Computed values

| Formula | Space group | Functional | Calculated smallest direct gap [eV] |
|---|---|---|---|
| monoclinic ordered In0.25Ga0.5Al0.25P | Cm | LDA | 1.194 |